DFT results

Q: What does RPBE on rescaled PBEsol geometries give for the manganese impurity atom on the (110) facet of W [#229] (unreconstructed, with the step along [1-11], on the vicinal (5 4 -1) surface with terraces 11.6 Å wide, one Mn per 8.2 Å of step, with Mn as an adatom on the terrace)?
A: The Mn magnetic moment is 3.5 μB.

Q: What does optB86b-vdW on r²SCAN geometries give for Mn migration by the vacancy mechanism in VN [P-6m2] (on V's site, paired with a vacancy of V)?
A: The transition-state manganese magnetic moment is 0.4 μB.

Q: What does LDA on rescaled PBEsol geometries give for the manganese impurity atom on the (111) facet of Rh [#225] (unreconstructed, with the B step (close-packed, with a triangular microfacet), on the vicinal (332) surface with terraces 12.3 Å wide, one Mn per 8.0 Å of step, with Mn in place of a top-layer Rh atom in the terrace's middle)?
A: The Mn magnetic moment is 3.2 μB.

Task: estimate the optB86b-vdW on r²SCAN geometries result for migration of the manganese interstitial in NbSi$_2$ [#180].
Answer: transition-state manganese magnetic moment 0 μB